DFT results

formula	system	theory	remark	(+1/0) charge transition level above the VBM of Al0.25Ga0.75N [eV]	(0/-1) charge transition level above the VBM of Al0.25Ga0.75N [eV]
N vacancy in the near-interface region of Si3N4 on polar-face Al0.25Ga0.75N	a-Si3N4, 1.2 Å from interface 1 on metal-polar Al0.25Ga0.75N(0001)	TASK	one site in one model; the same calculation in HSE06 missed its lab check	2.59	2.73